crystal; symmetry; case; functional; remark; result
Co(CH₂CHCH₂)(CO)₃ on Co/Si-terminated CoSi(100) in the presence of preadsorbed N(CH₃)₂ (2.6 × 10¹⁴ cm⁻²); -; in-plane cell area 1.56 nm²; rev-vdW-DF2; "this method missed its lab check on clean surfaces; an adsorbed state may be short-lived"; "adsorption energy E_ads (negative = bound) -1.56 eV; E_ads − E_ads(clean surface), positive if weaker 0.45 eV"
the reaction AlCpCl2* → AlCpCl* + Cl* on Al-terminated NiAl(100); -; -; harmonic transition-state theory on RPBE//rev-vdW-DF2; an adsorbate's ring lies on the surface, and has nearly left its metal; "log10 kf(200 °C) in s⁻¹ 9.2; log10 kf(300 °C) in s⁻¹ 9.8; log10 kf(400 °C) in s⁻¹ 10.3; log10 of the reverse rate constant in s⁻¹ at 300 °C, per site at unit coverages 9.6"
N vacancy close to the SiO₂/Al₀.₂₅Ga₀.₇₅N interface for the two polar orientations of Al₀.₂₅Ga₀.₇₅N; -; 3.2 Å into Al₀.₂₅Ga₀.₇₅N from interface 2, N-face Al₀.₂₅Ga₀.₇₅N (0001̄) / SiO₂, mixed 2 Al, 2 Ga coordination; HISS; "one site in one model; includes a wider rearrangement of the stack; not converged with the cell's size; the same calculation in HSE06 missed its lab check"; "U_eff (q = +2) 0.12 eV; U_eff (q = +1) 2.35 eV; U_eff (q = 0) 0.17 eV"
rutile TiO2 with 1 Bi for Ti and 1 Ta for Ti in 16 formula units; -; lowest arrangement found, stress-free, space group P1, the ideal rutile cell's axes a ≤ b; r2SCAN+rVV10; "this method missed its lab check; the rutile cell can't hold a distortion that may lower it; functionals disagree on how polar it is; the cell is polar, so this may be a frozen ferroelectric's response; undoped rutile TiO2 comes out much too soft"; "a-axis soft-mode frequency 29 cm-1; soft-mode wavenumber along b 29 cm-1; soft-mode frequency along the c axis 43 cm-1; relative contribution of the soft mode to the lattice dielectric constant along a 0.19; relative weight of the soft mode in the phonon part of the permittivity (E ∥ b) 0.20; soft-mode fraction of the ionic dielectric constant along c 0.35"
perovskite BaZrO3 with 1 Sc for Zr and 1 interstitial H in 8 formula units; -; lowest arrangement found, stress-free, space group Pm, pseudocubic axes a ≤ b ≤ c; LDA; the same calculation in r2SCAN+rVV10 missed its lab check; "a-axis soft-mode frequency 117 cm-1; soft-mode wavenumber along b 106 cm-1; soft-mode frequency along the c axis 137 cm-1; relative contribution of the soft mode to the lattice dielectric constant along a 0.15; relative weight of the soft mode in the phonon part of the permittivity (E ∥ b) 0.22; soft-mode fraction of the ionic dielectric constant along c 0.26"
H out-diffusion at the Mo/Si-terminated tetragonal MoSi₂(110) surface; -; 1.9 H nm⁻², initial state: lowest-energy site 2.15–4.3 Å deep, final state: lowest-energy site ≤ 2.15 Å deep; rev-vdW-DF2; not checked against measurements; "ZPE-uncorrected overall barrier 0.44 eV; zero-point vibrational energy (ZPVE) correction to the barrier height 0 eV; prefactor of the rate constant at 300 °C 9.9e+12 s⁻¹"
baddeleyite (ZrO₂); -; pair made of the H interstitial and Al at the Zr position, charge -1, spin 1/2, about C1 symmetry, nucleus: O with 4 Zr at 2.16 to 2.28 Å, 2.18 Å from the atom with the most spin; r2SCAN on HSE06 geometries; "this charge is never the stable one; the sign means little, as η is near 1"; ¹⁷O CQ 0.42 MHz
the reaction Ru(acac)2(CO)2* → Ru(acac)2(CO)* + CO* on Ru(0001) precovered with 23.9 B per nm²; -; 1.59 nm² cell, acac: acetylacetonate; optB88-vdW//rev-vdW-DF2; "the same calculation in rev-vdW-DF2 missed its lab check on clean surfaces' barriers; the surface itself rearranges; the barrier may be too high, as the path starts above the reactants' lowest state; the saddle has no imaginary mode on a rigid slab; the search may have missed a lower arrangement of the layer"; ETS − EIS, with the adsorbed reactant as initial state 1.12 eV
association complex formed by SnHCl and BH₃ in the gas phase before they exchange ligands to yield SnH₂ and BH₂Cl; -; singlet spin state; r2SCAN-D4//ωB97X-D3(BJ); not checked against measurements; enthalpy at 298 K with respect to the infinitely separated reactants -164.9 kJ/mol
baddeleyite-type HfO₂; -; Fe interstitial, total magnetic moment 2 μB for q = 0 and 1 μB for q = -1; HISS; "the host also self-traps holes; such values missed their lab check"; vertical photoluminescence energy for hole capture at charge -1 5.16 eV
non-crystalline In–Ga–Zn oxide with [In]:[Ga]:[Zn] = 4:1:1; -; "O atom (bonded to 2 In and 1 Ga; 2.54 Å from the defect) at an O vacancy holding one H (charge -1; as H on metal; the missing O was bonded to 2 In, 1 Ga and 1 Zn; nearest metals In at 1.7 Å, Ga at 1.8 Å, Zn at 2.3 Å, In at 2.5 Å and Zn at 3.8 Å)"; r2SCAN; "not checked against measurements; a learned potential made the glass; metals trap two of the electrons, and in HSE06 such forms are almost never as stable as charge +1; without the cell's charged background, about 0.2 eV higher per unit of positive charge; with the core hole its sign may differ"; "initial-state contribution to the O 1s binding energy shift from the average over O atoms in the defect-free film -0.10 eV; initial-state chemical shift of the O 1s XPS binding energy from the same atom's defect-free value 0.07 eV"
amorphous ternary oxide containing gallium and zinc in a mole ratio of 1 to 2; -; "11 non-hydroxyl O atoms (those within 4 Å of the defect) at interstitial H (charge -1; as a hydroxyl; nearest metals Zn at 2.3 Å, Zn at 2.4 Å, Zn at 2.4 Å, Zn at 2.7 Å and Ga at 2.9 Å)"; r2SCAN; "not checked against measurements; a learned potential made the glass; it may ionize in a larger cell; metals trap two of the electrons, and in HSE06 such forms are almost never as stable as charge +1; includes a lasting rearrangement of the glass; without the cell's charged background, about 0.2 eV higher per unit of positive charge"; average defect-induced change in the initial-state O 1s binding energy of the same atoms -0.02 eV
cubic zinc blende Zn₀.₆₇Mg₀.₃₃O with S replacing 8.33% of the anions; -; relaxed lattice parameters and positions (zero stress), one Zn₃₂Mg₁₆O₄₄S₄ SQS, no configurational averaging; HSE06 on r2SCAN+rVV10 geometries; this method missed its lab check; theoretical band gap (counting any defect levels) 2.8 eV
amorphous In-Zn oxide (In:Zn = 1:2); -; "In atom (bonded to 6 O; 2.25 Å from the defect) at an O vacancy with two H 4.1 and 4.2 Å away (charge 0; as two H on metals; the missing O was bonded to 4 In; the metals nearest to the vacant site are In at 2.3 Å, In at 2.6 Å, In at 2.6 Å, In at 2.8 Å and Zn at 3.0 Å)"; r2SCAN; "not checked against measurements; a learned potential made the glass; with the core hole its sign may differ"; "initial-state contribution to the In 1s binding energy shift from the average over In atoms in the defect-free film -0.22 eV; initial-state chemical shift of the In 1s XPS binding energy from the same atom's defect-free value -0.48 eV"
rutile GeO₂; -; Ni at the Ge position, charge -2, spin 1, about D2h symmetry, nucleus: Ge with 6 O at 1.81 to 1.93 Å, 2.84 Å from the atom with the most spin, mean of 2 alike; DD-PBE0 on HSE06 geometries; -; "nuclear quadrupole coupling constant CQ of ⁷³Ge -30.8 MHz; net unpaired spin inside the atomic Voronoi polyhedron 0.000 electrons"
Ti–N bond cleavage in TiF₃-NH₂ (a cluster model of an oxidized titanium nitride surface) by H₃PO₄ in aqueous solution; -; 3 addl. explicit H2O, 1 M etchant, alt. path (not lowest found), ligand association at the metal first; r2SCAN-D4/SMD//B3LYP-D4; "this method missed its lab check; the metal has fewer neighbors than in many solids, so may react far more easily than its film; the metal may hold too few waters; ωB97M-V's barriers on metals are below measured ones"; free energy of activation ΔG_act (25 °C, max. rise from reactants or any prior minimum) 41.0 kJ/mol
one fluorine atom on suspended monolayer 1H-MoS₂ with a single top-side sulfur vacancy; -; as landed from underneath; HSE06-D3(BJ) on r2SCAN+rVV10 geometries; -; "total m_spin 1 Bohr magnetons; largest antiparallel atomic moment, magnitude in the PAW sphere 0.30 Bohr magnetons; largest site-projected magnetic moment, absolute value within its PAW sphere 0.63 Bohr magnetons; theoretical Γ-point band gap (80-atom sheet supercell) 1.19 eV"
extra nickel atom in phosphosilicate glass with a 1:8 P-to-Si ratio; -; charge +1 e, most stable site in each amorphous cell, cell-averaged; r2SCAN; the glass is a bond-switching model; "net Bader charge of Ni 0.78 e; N↑ − N↓ 1 Bohr magnetons"
bare (101̄0) facet of hexagonal wurtzite ZnO; -; "C atom (in C2H5; bonded to 3 H and C) of the adsorbed product of the step ZnEt2 → ZnEt* + Et*, θ = 0.75 nm⁻²"; PBEsol ΔSCF on r2SCAN+rVV10 geometries; "not checked against measurements; the product may have lower forms"; core-level C 1s binding-energy shift relative to C bonded to 3 H and C in gaseous ZnEt2 -1.04 eV
W; Pm3̄n; dissolved Be; r2SCAN; this method missed its lab check on differences between solutes; activation energy for vacancy-mediated diffusion at equilibrium, referenced to the most stable site 6.34 eV
zircon (ZrSiO₄); -; pair made of a vacancy on the Zr sublattice and a vacancy on the O sublattice, defect charge of 0; r2SCAN; such values missed their lab check; "initial-state O 1s core-level shift ΔEB with respect to the perfect crystal for the atom at 3.0 Å from the defect centre 2.42 eV; initial-state O 1s ΔBE referenced to the defect-free host (1 atom, distance to defect center 3.3 Å, algebraic minimum over 2 nonequivalent sites at that distance) -1.20 eV; mean O 1s BE shift vs. defect-free bulk in the initial-state approximation (2 atoms 3.3 Å from the defect centre, higher-valued of 2 groups at this distance) 0.05 eV; initial-state Si 2p core-level shift ΔEB with respect to the perfect crystal for the atom at 3.3 Å from the defect centre 0.27 eV; initial-state O 1s core-level binding-energy shift relative to the perfect crystal, averaged over 2 atoms 3.4 Å from the defect center -0.06 eV; initial-state Si 2p core-level shift ΔEB with respect to the perfect crystal for the atom at 3.5 Å from the defect centre 0.51 eV"
gas-phase dissociation GaCl3(NCMe) → GaCl3 + MeCN; -; NCMe: acetonitrile; CCSD(T)//ωB97X-D3(BJ); not checked against measurements; BDE(0 K) 0.93 eV
zinc-blende GaAs; F-43m; W on Ga's site, charge 0, spin 1/2, about D2d symmetry, nucleus: As with 4 Ga at 2.45 to 2.46 Å, 4.71 Å from the atom with the most spin, mean of 8 alike; PBEsol on HSE06 geometries; "the ground state is unsure; the isotropic part lacks core polarization; in a test radical the isotropic part was over 25% off the all-electron value"; "isotropic hyperfine coupling to arsenic-75 0.68 MHz; axial component T of the As-75 hyperfine tensor (A∥ = a_iso + 2T) 1.27 MHz"
OH-terminated α-cristobalite SiO₂(101) with 4.9 single Si-OH groups per nm²; -; "band of the O-H stretch of weakly hydrogen-bonded OH bonded to Si (the lower in wavenumber of 2 such; one mode per cell) at the reacting site after the step O-SiMe3* + MoO2Cl2 → O-MoO2Cl* + SiMe3Cl (earlier: SiMe3(NMe2) binds at O-H and loses NMe2 as HNMe2), in-plane cell area of 1.6 nm²"; rev-vdW-DF2; the product may have lower forms; mean bond distance of the stretching bonds 0.977 Å
transition state of the gas-phase protolysis Ti(CH3)(NH2)Cp2 + NH3 → Ti(NH2)2Cp2 + CH4; -; on the singlet potential energy surface; ωB97X-D3(BJ); -; "H-C distance (forming bond) 1.71 Å; Mayer bond order of the forming H-C bond 0.37"
amorphous ternary oxide containing indium and zinc in a mole ratio of 2 to 1; -; "In atom (bonded to 5 O; 2.85 Å from the defect) at interstitial H (charge +1; as a hydroxyl; nearest metals Zn at 2.5 Å, In at 2.6 Å, In at 2.6 Å, Zn at 2.7 Å and In at 2.8 Å)"; LAK on r2SCAN geometries; "such values missed their lab check, which had only other elements; a learned potential made the glass"; indium-115 quadrupolar coupling C_Q 75 MHz
Cl loss from Ta(CH₃)₃Cl₂* to give Ta(CH₃)₃Cl* and Cl* on the Al-terminated (110) facet of Al₃Ta already carrying 17.2 H adatoms per nm²; -; in-plane cell area 1.4 nm²; harmonic transition-state theory on rev-vdW-DF2; "this method missed its lab check on clean surfaces' barriers; the surface itself rearranges; the layer rearranges into a higher form than its reference, and a lower one may exist; the barrier may be too high, as the path starts above the reactants' lowest state; the search may have missed a lower arrangement of the layer; may include a further rebuilding of the surface; may be too fast, as any rise to the separated fragments isn't counted"; "log10 kf(200 °C) in s⁻¹ 4.7; log10 kf(300 °C) in s⁻¹ 6.2; log10 kf(400 °C) in s⁻¹ 7.2"
cubic In₂O₃; -; Ca at the In position, In site with C2 symmetry, charge state +1, free-carrier scattering neglected, defect concentration 1 × 10²⁰ cm⁻³; PBEsol (partly with r2SCAN force constants) + T-matrix and Boltzmann transport; "the same calculation in r2SCAN missed its lab check on dopants that give free carriers; the defect's scattering is probably a little low"; "⟨τph-def⁻¹⟩ at 0.5 THz 0.10 ns⁻¹; ⟨τph-def⁻¹⟩ at 1 THz 1.6 ns⁻¹; ⟨τph-def⁻¹⟩ at 1.5 THz 8.8 ns⁻¹; ⟨τph-def⁻¹⟩ at 2 THz 31 ns⁻¹; ⟨τph-def⁻¹⟩ at 3 THz 61 ns⁻¹; ⟨τph-def⁻¹⟩ at 4 THz 70 ns⁻¹"
hydroxyl-terminated hexagonal La₂O₃(0001) with a surface OH density of 10.0 nm⁻²; -; C atom (bonded to H and 2 C, and to La of the surface) of intact adsorbed acetylacetone (enol), θ = 0.83 nm⁻²; r2SCAN ΔSCF on r2SCAN+rVV10 geometries; "not checked against measurements; one of several forms of this termination; the surface is metastable, as it has a lower form; at best metastable, as a reacted form is lower; a bond of the surface opens"; initial-state part of the C 1s shift (relative to C bonded to H and 2 C in gaseous Hacac) -1.35 eV
6.25 cat.% La-doped tetragonal (P42/nmc) HfO₂ with charge-compensating vacancies on 1.56% of the oxygen sites and the dopants filling consecutive cation planes perpendicular to the c axis of the polar phase; -; fully relaxed Hf₃₀La₂O₆₃ supercell; r2SCAN+rVV10; the tetragonal cell is distorted, and is tetragonal only on average; "crystallographic density 10.268 g/cm3; effective polar phonon frequency 250 cm-1"
first intermediate on the reaction profile for Ga-As bond breaking in water with HBr as the etchant (GaAs represented by the GaCl₂(H₂O)-AsH₂ cluster); -; "3 further explicit waters, etchant at 1 mol/L, its parts already together, a path on which the metal first binds the new group; at this point: with the bond whole and a new group other than water on the metal"; ωB97M-V/SMD//B3LYP-D4; -; "bond order (Wiberg) of the Ga–As linkage to the departing fragment 0.94; IAO-derived charge of the gallium center 0.55 e; IAO atomic charge on the departing As atom -0.09 e; WBI of the newly formed Ga–Br bond 0.82"
non-crystalline In–Ga–Zn oxide with [In]:[Ga]:[Zn] = 2:1:3; -; Ga atom (bonded to 5 O at 1.87 to 2.06 Å), defect-free, melt-quenched sample 6; r2SCAN with semicore states; "such values missed their lab check; a learned potential made the glass"; ⁷¹Ga quadrupolar coupling constant C_Q -13.6 MHz